V_In[0] (site 3 of 3) in Ga4In3P6As (Cm) (relative to the pure elements, supercell of 28 atoms) was studied in SevenNet-l3i5 (machine-learned potential), where its defect formation energy equals 2.94 eV. N_i[0] in ZrAsS (C2/m) (relative to the pure elements, supercell of 30 atoms) was studied in rMS-RPBEl (remark: doubtful: it includes the strain energy of another functional's geometry), where its defect formation energy equals 1.27 eV. A neutral In vacancy (5-fold site) in BaAuIn3 (I4mm) (25-atom cell, from the pure elements) was studied in PBEsol, where its defect formation energy equals 1.37 eV. Within MS1, V_S[0] (site 2 of 4) in Sn3PbS4 (Pm) (relative to the pure elements, supercell of 32 atoms) (remark: doubtful: it includes the strain energy of another functional's geometry) is found to have a defect formation energy of 1.81 eV. Within r2SCAN, a neutral Ga vacancy (next to 1 Ga and 3 N) in Ga3AlNP3 (R3m) (32-atom cell, from the pure elements) is found to have a defect formation energy of 1.67 eV. V_Ni[0] (site 2 of 3) in Al6Ni3Co2Ru (I4mm) (relative to the pure elements, supercell of 24 atoms) was studied in HSE06 (remark: doubtful: it includes the strain energy of another functional's geometry), where its defect formation energy equals 1.92 eV. V_Ag[0] (site 1 of 5) in Cu4Ag5 (I4mm) (supercell of 36 atoms, under silver-rich conditions) was studied in HSE06 (remark: doubtful: it includes the strain energy of another functional's geometry), where its defect formation energy equals 0.67 eV. Within rMS-RPBEl, V_Co[0] (next to 8 Co, 1 Nb, 1 Ta and 2 Ti) in Co9NbTaTi (Amm2) (relative to the pure elements, supercell of 24 atoms) (remark: doubtful: it includes the strain energy of another functional's geometry) is found to have a defect formation energy of 2.36 eV.